Calculated properties

1. AgAuAl in Cmmm: RPA@r²SCAN energy relative to the Fmm2 order 25.78 meV/atom
2. Zr4N4AtI3 in Amm2, #38: PET-MAD-S 1.6+D3(BJ) (machine-learned potential) energy relative to the Fmm2 order -0.706 meV/atom
3. Ag2HgGeSe2Te2 in Ama2, #40: LDA (remark: doubtful: it includes the strain energy of another functional's geometry) energy relative to the Fmm2 order 79.00 meV/atom
4. AgHg2InSe2S2 in Cm, #8: r²SCAN energy relative to the Fmm2 order -1.520 meV/atom
5. Li2CdGeSe2Te2 in Aem2, #39: SCAN+rVV10 (remark: doubtful: it includes the strain energy of another functional's geometry) energy relative to the Fmm2 order 95.53 meV/atom
6. ScMo2AlIn3 in Cmmm, #65, Cmmm chemical order, 25% hetero-pairs: r²SCAN+D3(BJ) (remark: doubtful: it includes the strain energy of another functional's geometry) energy relative to the Fmm2 order -11.98 meV/atom